crystal  space group  method  ΔE<sub>f</sub> [eV atom⁻¹]
GaNbO<sub>4</sub> (gallium niobium oxide)  I-4m2  DFT (PBEsol)  -2.34